Q: What does r2SCAN give for AgZn₃InS₅ in P1 (remark: signs depend on the cell's orientation)?
A: The piezoelectric stress constant (e21) is -0.01 C/m², the piezoelectric stress constant (e22) is -0.01 C/m², the piezoelectric stress constant (e23) is -0.01 C/m², the piezoelectric stress constant (e24) is -0.01 C/m², the piezoelectric stress constant (e25) is -0.01 C/m² and the piezoelectric stress constant (e26) is -0.14 C/m².

Q: What does r2SCAN+U give for Fe₂O(PO₄) in C2/c (at 600 K)?
A: The κ_L along a in a single 100 nm grain is 2.6 W m⁻¹ K⁻¹, the intragranular κ_lat along the b axis (grain size 100 nm) is 2.5 W m⁻¹ K⁻¹ and the phonon thermal conductivity in the c direction inside one 100 nm grain is 2.0 W m⁻¹ K⁻¹.